Computed values

At the rev-vdW-DF2 level, the band of the wag of CH2 bonded to C and N (mixed with the umbrella of CH3 bonded to C; 2 modes per cell) at the reacting site after the step O-H* + SiMe3(NEt2) → O-SiMe2(NEt2)* + CH4 on a-SiO<sub>2</sub> (4.1 OH/nm²) (1.5 nm² surface cell) (remark: not checked against measurements; one small patch, and a learned potential made the glass; the product may have lower forms) shows an infrared intensity per cell for polarization perpendicular to the surface of 7.6 km/mol.